First-principles data

## orthorhombic Cl3FK2V (010) [Immm], thickness t = 4.9 Å
HSE12s results
remark: not the ground state
magnetic moment: 0.4 Bohr magnetons per atom

## tetragonal GaLa2Rh3Si4 [P-4m2], neutral native Si interstitial (Si_i), 30-atom supercell, referenced to the pure elements
HSE06 results
remark: doubtful: it includes the strain energy of another functional's geometry
defect formation enthalpy ΔHf: 1.2 eV

## Pt10In5Ga [P2/m]
PBEsol results
polycrystalline longitudinal sound velocity: 3.918 km/s
polycrystalline shear wave velocity: 1.649 km/s
Debye temperature ΘD from the average sound velocity: 218.9 K

## monoclinic Hg3STe2 [C2], Sb-for-Te substitution (SbTe), on 1 of 8 sublattice sites
r²SCAN results
substitutional energy: 1.0 eV